When rhombohedral YBiSe3 (R3m, No. 160) (T/K = 600) is calculated with r²SCAN+rVV10, the 50% thermal conductivity accumulation frequency is 33 1/cm and the 90% thermal conductivity accumulation frequency is 87 1/cm.
We ran r²SCAN+rVV10 on monoclinic CuAsO4 (C2/m, No. 12) (T/K = 300) and found that its grain-interior phonon thermal conductivity parallel to a at 100 nm grain size is 6.1 W m-1 K-1, its lattice thermal conductivity along the b axis within a single 100 nm grain is 57 W m-1 K-1 and its lattice thermal conductivity κ_L of an individual 100 nm crystallite along the c axis is 18 W m-1 K-1.
We ran r2SCAN on monoclinic ammonium lanthanum sulfate (P21/m, No. 11) (remark: has imaginary modes; without LO-TO splitting) and found that its ω_max(Γ) is 3467 1/cm.
We ran r²SCAN+rVV10 on Tl2SnAs2S6 (P-3) and found that its distance to the convex hull is 0.0 meV atom⁻¹, its cohesive energy per atom is 3.37 eV per atom, its ρ_calc is 5.22 g cm⁻³ and its heat of formation with spin-orbit effects included is -0.366 eV per atom. Experiment gives it a density of 5.24 g/cm³ (erniggliite, X-ray density).
We ran r2SCAN on hexagonal RbPbIO6 (P6322, No. 182) and found that its Kurtz–Perry effective second-harmonic generation coefficient d_KP is 0.00 pm/V and its largest nonlinear optical coefficient d with fundamental and second harmonic polarised in the same direction is 0.00 pm/V.
We ran r2SCAN on Y2AgS (Cmcm) and found that its ħω_ph at 50% of cumulative ρ(77 K) is 11 meV.
We ran HSE06+SOC on hexagonal SrPt3Al2 (P6/mmm, No. 191) and found that its σ/τ at zero doping and T = 300 K is 590 ×10¹⁸ per Ω m s, its σ/τ at zero doping and T = 600 K is 610 ×10¹⁸ per Ω m s and its σ/τ at zero doping and T = 900 K is 620 ×10¹⁸ per Ω m s.
We ran r2SCAN on half-Heusler TiCoSb (F-43m) and found that its electron polaron coupling constant α is 0.529, its polaron binding energy for electrons is 22 meV, its electron effective mass including polaronic renormalisation is 2.2 m₀, its hole Fröhlich coupling constant is 0.417, its E_b (hole polaron) is 17 meV and its effective mass of the hole polaron is 1.2 m₀.